Task: estimate the DFT-HSE06 result for trigonal MoPbF₆ in P312.
Answer: average volume per atom 18 Å3/atom

Q: What does DFT (LDA) give for NiO in Fm-3m (spins ferromagnetic) (remark: doubtful: it includes the strain energy of another functional's geometry)?
A: The ΔHf is -0.8 eV/atom.
In experiments on NiO (rock salt, Fm-3m), the formation enthalpy is -240 kJ/mol, or -1.24 eV/atom.